First-principles data

According to r²SCAN+U, Ba₂MnNbO₆ (C2/c) (temperature: 600 K) has a lattice thermal conductivity of 3.0 W m-1 K-1, a lattice thermal conductivity κ_l in the absence of isotopic disorder of 3.0 W m-1 K-1, a lattice contribution to the thermal conductivity with 100 nm grains of 2.4 W m-1 K-1, a lattice thermal diffusivity (D_lat) of 1.0 mm²/s, a volumetric heat capacity at constant volume of 2.91 MJ/(m³ K) and an anharmonic linewidth/frequency (heat-capacity-weighted, %) of 4.4.

At the r²SCAN level, Li₄SrP₂ (R-3m) (temperature: 600 K) shows a κ_lat (a axis) of 2.2 W m-1 K-1, a b-direction phonon thermal conductivity k_ph of 2.2 W m-1 K-1 and a lattice thermal conductivity along the c axis of 1.4 W m-1 K-1.

At the r²SCAN level, CrB-type YGe (temperature: 600 K) (remark: metallic, and in good metals electrons carry most of the heat; by r2SCAN, their part is 26 W/(m K) at 300 K; the lattice part leaves out scattering by electrons, so may be too high) shows a lattice thermal conductivity of 6.8 W m-1 K-1, a lattice thermal conductivity κ_l in the absence of isotopic disorder of 7.1 W m-1 K-1, a lattice contribution to the thermal conductivity with 100 nm grains of 5.6 W m-1 K-1, a lattice thermal diffusivity (D_lat) of 3.8 mm²/s, a volumetric heat capacity at constant volume of 1.80 MJ/(m³ K) and an anharmonic linewidth/frequency (heat-capacity-weighted, %) of 1.3.

At the r²SCAN+rVV10 level, Ba₂Cd₂As₃ (C2/m) (temperature: 300 K) shows a lattice thermal conductivity of 1.8 W m-1 K-1, a lattice thermal conductivity κ_l in the absence of isotopic disorder of 1.8 W m-1 K-1, a lattice contribution to the thermal conductivity with 100 nm grains of 1.2 W m-1 K-1, a lattice thermal diffusivity (D_lat) of 1.3 mm²/s, a volumetric heat capacity at constant volume of 1.41 MJ/(m³ K) and an anharmonic linewidth/frequency (heat-capacity-weighted, %) of 2.4.